Simulation summary

When the H-transfer step from adsorbed CHCCHCHCCH₂C to the Ir(100) surface, CHCCHCHCCH₂C* → CCH₂CCHCHCC* + H* is calculated with harmonic transition-state theory on rev-vdW-DF2 (remark: this method missed its lab check on barriers), the log10(kf/s⁻¹) at 200 °C is 4.0, the log10(kf/s⁻¹) at 300 °C is 5.6, the log10(kf/s⁻¹) at 400 °C is 6.8 and the 300 °C reverse rate constant per site at unit coverages, log10(k/s⁻¹) is 6.9.
We ran harmonic transition-state theory on RPBE//rev-vdW-DF2 on CH₃CH₂OH* → CH₃CHOH* + H* on Ru(0001) with 1.3 1,5-cyclooctadiene molecules per nm² preadsorbed (1.59 nm² cell, cod: 1,5-cyclooctadiene) (remark: the reactant is unbound in this method, so this means little) and found that its log10(kf/s⁻¹) at 200 °C is 3.7, its log10(kf/s⁻¹) at 300 °C is 5.2 and its log10(kf/s⁻¹) at 400 °C is 6.3.